* Ge1 O8 Ti3 in C222: HSE HSE06 lattice thermal conductivity in the a direction at 300 K from the phonon BTE 13.24 W/(m K), κ_L along b at 300 K (BTE, HSE06) 9.38 W/(m K), κ_L along c at 300 K (HSE06, phonon BTE) 13.13 W/(m K), HSE06 BTE mean free path Λ_50 at 50% thermal conductivity accumulation at 300 K 40.7 nm, isotopically pure mean κ_L at 300 K (HSE06, BTE) 11.99 W/(m K), fraction of the scattering of heat-carrying phonons arising from four-phonon (4ph) processes in an HSE06 Boltzmann transport calculation at 300 K 6.0 %
* InAl3P4 in P-43m: HSE HSE06 lattice thermal conductivity in the a direction at 300 K from the phonon BTE 36.30 W/(m K), κ_L along b at 300 K (BTE, HSE06) 36.30 W/(m K), κ_L along c at 300 K (HSE06, phonon BTE) 36.30 W/(m K), HSE06 BTE mean free path Λ_50 at 50% thermal conductivity accumulation at 300 K 205.7 nm, isotopically pure mean κ_L at 300 K (HSE06, BTE) 36.42 W/(m K), fraction of the scattering of heat-carrying phonons arising from four-phonon (4ph) processes in an HSE06 Boltzmann transport calculation at 300 K 6.4 %
* 4H-ZnS in P63mc: HSE HSE06 lattice thermal conductivity in the a direction at 300 K from the phonon BTE 31.18 W/(m K), κ_L along b at 300 K (BTE, HSE06) 31.18 W/(m K), κ_L along c at 300 K (HSE06, phonon BTE) 29.71 W/(m K), HSE06 BTE mean free path Λ_50 at 50% thermal conductivity accumulation at 300 K 354.7 nm, isotopically pure mean κ_L at 300 K (HSE06, BTE) 33.04 W/(m K), fraction of the scattering of heat-carrying phonons arising from four-phonon (4ph) processes in an HSE06 Boltzmann transport calculation at 300 K 16.5 % [experiment: ZnS (cubic, F-43m): thermal conductivity = 27 W/(m K) (single crystal, undoped); ZnS (wurtzite, P63mc): thermal conductivity = 27 W/(m K) (in the basal plane)]
* Cu2 Se3 Si1 in Cc: HSE HSE06 lattice thermal conductivity in the a direction at 300 K from the phonon BTE 1.93 W/(m K), κ_L along b at 300 K (BTE, HSE06) 1.88 W/(m K), κ_L along c at 300 K (HSE06, phonon BTE) 2.21 W/(m K), HSE06 BTE mean free path Λ_50 at 50% thermal conductivity accumulation at 300 K 70.7 nm, isotopically pure mean κ_L at 300 K (HSE06, BTE) 1.97 W/(m K), fraction of the scattering of heat-carrying phonons arising from four-phonon (4ph) processes in an HSE06 Boltzmann transport calculation at 300 K 14.8 %
* CaFeOSe in Pnma: HSE (remark: without scattering by spins) HSE06 lattice thermal conductivity in the a direction at 300 K from the phonon BTE 6.03 W/(m K), κ_L along b at 300 K (BTE, HSE06) 6.12 W/(m K), κ_L along c at 300 K (HSE06, phonon BTE) 4.42 W/(m K), isotopically pure mean κ_L at 300 K (HSE06, BTE) 5.59 W/(m K), phonon thermal conductivity in the direction of highest conductivity at 300 K from HSE06 Boltzmann transport calculations 6.12 W/(m K)
* Al2 Be1 N4 Si1 in I-42m: HSE HSE06 lattice thermal conductivity in the a direction at 300 K from the phonon BTE 107.67 W/(m K), κ_L along b at 300 K (BTE, HSE06) 107.67 W/(m K), κ_L along c at 300 K (HSE06, phonon BTE) 126.62 W/(m K), HSE06 BTE mean free path Λ_50 at 50% thermal conductivity accumulation at 300 K 134.9 nm, isotopically pure mean κ_L at 300 K (HSE06, BTE) 115.17 W/(m K), fraction of the scattering of heat-carrying phonons arising from four-phonon (4ph) processes in an HSE06 Boltzmann transport calculation at 300 K 2.3 %
* Al1 Se3 Si1 in P-31m: HSE06+D3 HSE06 lattice thermal conductivity in the a direction at 300 K from the phonon BTE 13.43 W/(m K), κ_L along b at 300 K (BTE, HSE06) 13.43 W/(m K), κ_L along c at 300 K (HSE06, phonon BTE) 2.48 W/(m K), fraction of the scattering of heat-carrying phonons arising from four-phonon (4ph) processes in an HSE06 Boltzmann transport calculation at 300 K 3.8 %, phonon thermal conductivity in the direction of highest conductivity at 300 K from HSE06 Boltzmann transport calculations 13.43 W/(m K), HSE06 BTE mean free path Λ_50 at 50% thermal conductivity accumulation at 300 K 67.2 nm
* Ca1 Hg1 O2 in R-3m: HSE HSE06 lattice thermal conductivity in the a direction at 300 K from the phonon BTE 11.67 W/(m K), κ_L along b at 300 K (BTE, HSE06) 11.67 W/(m K), κ_L along c at 300 K (HSE06, phonon BTE) 18.49 W/(m K), HSE06 BTE mean free path Λ_50 at 50% thermal conductivity accumulation at 300 K 49.9 nm, isotopically pure mean κ_L at 300 K (HSE06, BTE) 14.13 W/(m K), fraction of the scattering of heat-carrying phonons arising from four-phonon (4ph) processes in an HSE06 Boltzmann transport calculation at 300 K 5.6 %
* Ge1 In1 O3 in P-31m: HSE HSE06 lattice thermal conductivity in the a direction at 300 K from the phonon BTE 22.07 W/(m K), κ_L along b at 300 K (BTE, HSE06) 22.07 W/(m K), κ_L along c at 300 K (HSE06, phonon BTE) 17.05 W/(m K), HSE06 BTE mean free path Λ_50 at 50% thermal conductivity accumulation at 300 K 226.9 nm, isotopically pure mean κ_L at 300 K (HSE06, BTE) 20.59 W/(m K), fraction of the scattering of heat-carrying phonons arising from four-phonon (4ph) processes in an HSE06 Boltzmann transport calculation at 300 K 4.7 %